Calculated properties

According to GGA-PBEsol, MgGeN2 (space group R3m) has a volume of 12.0 Å³ per atom.